Computed values

| Crystal | Symmetry | Method | Enthalpy of formation [eV atom⁻¹] |
|---|---|---|---|
| AuNpI5 | C2/c, monoclinic | r2SCAN+rVV10 | -0.75 |
| Sr4RhZn3 | Pmm2, orthorhombic | r²SCAN | -0.26 |
| C2H14F4O5SZr | P-1, triclinic | r2SCAN+rVV10 | -1.35 |
| YSc2O4 | Cmcm, orthorhombic | r²SCAN | -3.65 |
| ordered Ag2Ga2.5Al0.5 | P2/m, monoclinic | r²SCAN | 0.07 |
| La8PdPt5 | I-4, tetragonal | r²SCAN | -1.05 |
| CsMnScSe3 | Cmcm, orthorhombic | r2SCAN+rVV10 | -1.59 |
| Zr2NbAg | P4/mmm | r²SCAN | -0.01 |
| neptunium trifluoride | P63/mmc, hexagonal | r²SCAN | -4.15 |
| Rb2K2Sb2O5 | Cm, monoclinic | r²SCAN | -1.65 |
| Sc6Rh5Ir | Cmmm | r²SCAN | -1.08 |
| Cs2KAuF6 | Fm-3m, cubic | r²SCAN | -2.31 |
| CoNi2 | C2/m | r²SCAN | 0.00 |
| TlNiTcF6 | Imma, orthorhombic | r2SCAN+U | -2.18 |
| LaYIn2 | Fm-3m, cubic | r²SCAN | -0.62 |
| Ta2PtSe6 | C2/m | r2SCAN+rVV10 | -0.72 |